Si(001)-(2×1)-H surface with the in-plane lattice strained +1.5% from its unstrained value, reaction Ge2H6(g) + H* → GeH3* + GeH4(g) (exchange with a surface group; the molecule's Ge atom gives one of its own H atoms to the leaving group, and takes the surface's) at a surface Si atom, 2.44 nm² surface cell by transition-state theory on rev-vdW-DF2//r2SCAN+rVV10 (remark: not checked against measurements) => log₁₀ of the rate of crossing the barrier from the gas, per free site, in s⁻¹, at p = 1 Torr and T = 400 °C -5.2, log₁₀ of the rate of crossing the barrier from the gas, per free site, in s⁻¹, at p = 1 Torr and T = 600 °C -3.2, log₁₀ of the rate of crossing the barrier from the gas, per free site, in s⁻¹, at p = 1 Torr and T = 800 °C -1.9, log₁₀ of the rate of crossing the barrier from the gas, per free site, in s⁻¹, at p = 1 Torr and T = 1000 °C -0.9, log10 of the rate constant in s⁻¹ from the adsorbed state at 400 °C 3.3, log10 of the rate constant in s⁻¹ from the adsorbed state at 600 °C 5.8
α-cristobalite SiO2(101) with 4.9 single silanols per nm², reaction O-SiHMe2* + H → O-SiHMe(CH2)* + H2 (hydrogen abstraction by a radical; following O-H* + SiH2Me2 → O-SiHMe2* + H2; the grafted Si is bonded to one O of the surface), 1.63 nm² cell by transition-state theory on HSE06-D3(BJ)//r2SCAN+rVV10 with a ωB97M-V cluster correction (remark: not checked against measurements) => base-10 logarithm of the forward reaction rate (s⁻¹ per vacant site) for the gaseous reactant at 1 Torr and 100 °C -0.3, base-10 logarithm of the forward reaction rate (s⁻¹ per vacant site) for the gaseous reactant at 1 Torr and 200 °C 0.9, base-10 logarithm of the forward reaction rate (s⁻¹ per vacant site) for the gaseous reactant at 1 Torr and 300 °C 1.7, base-10 logarithm of the forward reaction rate (s⁻¹ per vacant site) for the gaseous reactant at 1 Torr and 400 °C 2.3
hydrogen-passivated (2×1) reconstruction of the silicon (001) surface, outside the reaction site, reaction Ge2H6(g) → Ge2H5* + H* (dissociative adsorption; Ge2H5 goes to the Ge atom and H to the Si atom) at the two atoms of one dimer (bare Si and bare Ge), 2.36 nm² surface cell by transition-state theory on r2SCAN+rVV10 (remark: this method missed its lab check on barriers) => log₁₀ of the rate of crossing the barrier from the gas, per free site, in s⁻¹, at p = 1 Torr and T = 400 °C 2.9, log₁₀ of the rate of crossing the barrier from the gas, per free site, in s⁻¹, at p = 1 Torr and T = 600 °C 2.6, log₁₀ of the rate of crossing the barrier from the gas, per free site, in s⁻¹, at p = 1 Torr and T = 800 °C 2.5, log₁₀ of the rate of crossing the barrier from the gas, per free site, in s⁻¹, at p = 1 Torr and T = 1000 °C 2.4, log10 of the rate constant in s⁻¹ from the adsorbed state at 400 °C 10.3, log10 of the rate constant in s⁻¹ from the adsorbed state at 600 °C 10.8